Calculated properties

According to DLPNO-CCSD(T)/CBS//B3LYP-D4 plus ωB97M-V/SMD solvation with no outer waters, ligand substitution in water (C₃H₅NO₂S²⁻ + [Ga(H₂O)₆]³⁺ ⇌ [Ga(C₃H₅NO₂S)(H₂O)₃]⁺ + 3 H₂O) (ligand, in any protonation state: L-cysteinate) (remark: the same calculation in ωB97M-V/SMD missed its lab check; the method's mean absolute error on like measurements is 9.5 log units) has a log₁₀ K_bind (25 °C) of 44.5. According to ωB97M-V/SMD//B3LYP-D4 with no outer waters, the aqueous equilibrium [Bi(H2O)8]³⁺ + SO4²⁻ ⇌ [Bi(SO4)(H2O)6]⁺ + 2 H2O (ligand, in any protonation state: sulfate) (remark: this method missed its lab check; the method's mean absolute error on like measurements is 8.1 log units) has a log₁₀ K_bind (25 °C) of 13.6 and a standard Gibbs free energy of reaction at 25 °C of -77.5 kJ/mol.